Computed values

Crystal & Symmetry & Theory & Remark & Directionally averaged hole effective mass (harmonic mean) [mₑ] \\
\hline
tetragonal Mg$_{4}$SSe$_{3}$ & I$\bar{4}$2m & GLLB-SC & doubtful & 0.687 \\